[r2SCAN] MgNi3As2 (space group C2/m): electrons per atom (filled shells, Ni 3d) = 8.9, band centre from the Fermi level (filled shells, Ni 3d) = -2.14 eV, electrons per atom (filled shells, As 4s) = 1.7, band centre from the Fermi level (filled shells, As 4s) = -12.29 eV, electrons per atom (filled shells, As 4p) = 4.0, band centre from the Fermi level (filled shells, As 4p) = -4.82 eV
[r2SCAN+rVV10] Cs2PdI6 (space group I4/mmm): mean Bader charge (Cs) = 0.82 e, mean Bader charge (Pd) = 0.20 e, mean Bader charge (I) = -0.31 e
[r2SCAN+rVV10] C13H13FN2OS (space group P-1): electron mass (at 5° from b) = 10 m_e, electron mass (at 15° from the normal to the bc plane) = 36 m_e
[r2SCAN+rVV10 shifted to the HSE06 gap] C14H12MnNO3 (space group P-1): refractive index at long wavelengths = 1.86, electronic permittivity = 3.46, refractive index at 589 nm = 1.92, birefringence at long wavelengths = 0.134, birefringence at 589 nm = 0.142, Abbe number = 18
[r2SCAN] Y3Al2Ge4 (space group C2/m): reflectance (450 nm) = 49 %, reflectance (550 nm) = 50 %, reflectance (633 nm) = 49 %, reflectance (650 nm) = 48 %
[r2SCAN+rVV10 shifted to the HSE06 gap] C9H5N (space group P-1): refractive index at long wavelengths = 1.99, electronic permittivity = 3.96, refractive index at 589 nm = 2.11, birefringence at long wavelengths = 1.048, birefringence at 589 nm = 1.255, onset of direct absorption at 1 per μm = 3.95 eV
[r2SCAN] PdCu2Au2Zn2 (space group C2/m): elastic constant (C11) = 197 GPa, elastic constant (C12) = 143 GPa, elastic constant (C13) = 131 GPa, elastic constant (C22) = 157 GPa, elastic constant (C23) = 133 GPa, elastic constant (C33) = 169 GPa
[r2SCAN] Sr2IrAu3Ge4 (space group P-4m2): mean Bader charge (Sr) = 1.44 e, mean Bader charge (Ir) = -0.88 e, mean Bader charge (Au) = -0.88 e, mean Bader charge (Ge) = 0.16 e